Simulation summary

Q: What does derived from HSE06, and from the Bethe-Salpeter equation (on r²SCAN's bands, from G0W0's gap), with any spin-orbit correction give for molybdenum trioxide (C2/m, #12) (gap: G0W0)?
A: The photon energy of the first bright exciton, with its try's spin-orbit shift is 4.35 eV.